{"formula": "Ti3MoRh2", "sg": "P4/mmm", "xc": "DFT-r2SCAN", "interband ε2 at 0.5 eV": 76, "interband ε2 at 0.75 eV": 56, "interband ε2 at 1 eV": 47, "interband ε2 at 1.25 eV": 43, "interband ε2 at 1.5 eV": 39, "interband ε2 at 2 eV": 27}
{"formula": "In₉Ir₂Sr", "sg": "#191", "xc": "DFT-r2SCAN", "interband ε2 at 3 eV": 16, "interband ε2 at 5 eV": 6.6}
{"formula": "Al₄Ru₅Zr", "sg": "#123", "xc": "DFT-r2SCAN", "interband ε2 at 0.5 eV": 69, "interband ε2 at 0.75 eV": 23, "interband ε2 at 1 eV": 11, "interband ε2 at 1.25 eV": 8.1, "interband ε2 at 1.5 eV": 6.7, "interband ε2 at 2 eV": 9.5}
{"formula": "Mn2Au5", "sg": "C2/m", "xc": "DFT-r2SCAN", "interband ε2 at 0.5 eV": 38, "interband ε2 at 0.75 eV": 39, "interband ε2 at 1 eV": 52, "interband ε2 at 1.25 eV": 44, "interband ε2 at 1.5 eV": 31, "interband ε2 at 2 eV": 22}